[r²SCAN] amorphous InGaZnO_x (In/Ga/Zn molar ratio 2/1/3), In atom (bonded to 6 O at 2.06 to 2.47 Å), defect-free, quenched sample 6 (remark: such values missed their lab check, which had only other elements; a learned potential made the glass; the sign means little, as η is near 1): C_Q (e²qQ/h) of ¹¹⁵In = 360 MHz, quadrupolar asymmetry parameter η_Q = 0.94
[rev-vdW-DF2] reaction Al(CH3)2Cl* → Al(CH3)Cl* + CH3* on Al/Ni-terminated NiAl(110) precovered with 2.4 dmap per nm², 1.64 nm² cell, dmap: 1-dimethylamino-2-propoxide (remark: this method missed its lab check on clean surfaces' barriers; the layer has a lower arrangement that the search missed; the barrier may be too high, as the path starts above the reactants' lowest state; the layer rearranges into a higher form than its reference, and a lower one may exist; any barrier to entering the layer is left out): transition-state energy relative to the gas-phase reactant = -0.32 eV
[r²SCAN ΔSCF] Ga-Zn-O in the amorphous phase (Ga:Zn at. ratio 1:2), O atom (neighbours Zn at 1.95 Å (which has 4 O), Zn at 1.98 Å (4 O), Zn at 2.01 Å (4 O), Zn at 2.02 Å (3 O); 3.26 Å from the defect) at an O vacancy (charge 0; the missing O was bonded to 4 Zn; nearest metals Zn at 1.5 Å, Zn at 1.6 Å, Zn at 1.9 Å, Zn at 2.2 Å and Zn at 3.1 Å) (remark: not checked against measurements; a learned potential made the glass): ΔE_B(O 1s) with respect to the pristine-film O average = -0.28 eV
[rev-vdW-DF2] the reaction SiH2Cl2* → SiHCl2* + H* on Co/Si-terminated CoSi(100) precovered with 2.6 acac per nm², 1.56 nm² cell, acac: acetylacetonate (remark: not checked against measurements; it may split as it lands): ΔE of reaction with adsorbates at infinite separation = -0.68 eV
[r²SCAN on HSE06 geometries] ordered Hf0.5Zr0.5O2 (space group #7), strontium-vacancy pair (Sr_Hf–V_O), polar orthorhombic phase, Hf and Zr in alternate (001) planes, charge +1, spin 1/2, on the O site with 2 Hf and 1 Zr at a mean 2.11 Å, about C1 symmetry (remark: this charge is never the stable one): total hafnium spin population = -0.01 electrons, total oxygen spin population = 1.02 electrons, total strontium spin population = 0.01 electrons, total zirconium spin population = -0.02 electrons
[LAK on r²SCAN geometries] amorphous InGaZnO_x (In/Ga/Zn molar ratio 5/1/3), O atom (bonded to 1 Ga and 3 Zn; 3.19 Å from the defect) at interstitial H (charge -1; as H on metal; nearest metals In at 2.0 Å, In at 2.0 Å, Zn at 2.6 Å, Zn at 3.0 Å and Ga at 3.2 Å) (remark: such values missed their lab check; a learned potential made the glass; usually not the lowest form at this charge): nuclear quadrupole coupling constant C_Q of ¹⁷O = 2.95 MHz
[ωB97M(2) with measured sublimation enthalpies and rev-vdW-DF2's formation energy of the solid] reaction Cu(acac)2(g) + 4 Al(CH3)3(g) → CuAl2(s) + 2 Al(acac)(CH3)2(g) + 8 CH3(g), acac: acetylacetonate (remark: the same calculation in ωB97M-V missed its lab check): ΔH_298K for the reaction = 8.38 eV
[ωB97M-V//r²SCAN+rVV10] bare amorphous Al2O3, ligand transfer O* + NbCl5 → O-NbCl4* + Cl*, which hands Cl to a top Al atom (originally bonded to 3 O), 1.11 nm² cell (remark: not checked against measurements; a higher saddle may lie on the way; one patch of a glass that a learned potential made): transition state energy with respect to the separated reactants = -2.08 eV, reverse activation energy = 0.35 eV
[RPBE//rev-vdW-DF2] MoH2Cp2 adsorbed on Mo(110) precovered with 10.3 CO per nm², 1.75 nm² cell (remark: the same calculation in rev-vdW-DF2 missed its lab check on clean surfaces; an adsorbate's ring lies on the surface, and has nearly left its metal; an adsorbed state may be short-lived): adsorption energy (negative values indicate binding) = 2.36 eV
[r²SCAN] cubic intermetallic CoAl (space group #221), one Ar atom captured by the Al monovacancy, Ar next to 8 Co and 6 Al, including the vacancy's formation, Ar taken from Ar gas, removed Al referred to the pure element (remark: not checked against measurements; run without spin, though r2SCAN would give the crystal moments): E_sol (no ZPE) = 10.31 eV, solution energy E_sol including zero-point energy = 10.34 eV
[B3LYP-D4/C-PCM with no outer waters] aqueous [Ru(HO2)3(H2O)3]⁺, distorted octahedral, singlet, ligand bound by 3 O, protonated at O ×3; ligand, in any protonation state: peroxide (remark: a structure keeps a stray imaginary mode): O–H bond length of the H with the most positive partial charge = 0.974 Å, zero-point energy (ZPE) = 338.6 kJ mol⁻¹, Ru coordination number = 6
[RPBE] Ti substituting for Sc at the coincidence interface of Al3Sc(111) with N-terminated WC-type TaN(0001), one solute atom per 0.87 nm², matched at 1:4 surface cells, rotated by 0°, TaN strained by -1.6% and -1.6% (remark: not checked against measurements; an idealized interface, with no sites tried inside the TaN): lowest segregation energy, referenced to a substitutional site in bulk Al3Sc (negative values favour segregation) = 0.02 eV